First-principles data

At the DD-PBE0 on HSE06 geometries level, Au at the Sn position in tetragonal rutile O<sub>2</sub>Sn (charge -1, spin 1, about D2h symmetry, nucleus: Sn with 6 O at 2.02 to 2.07 Å, 3.72 Å from the atom with the most spin, mean of 4 alike) (remark: the ground state is unsure; the isotropic part lacks core polarization) shows a ¹¹⁹Sn isotropic hyperfine parameter of -17.1 MHz and a ¹¹⁹Sn dipolar hyperfine coupling T (A∥ = a<sub>iso</sub> + 2T) of -2.76 MHz.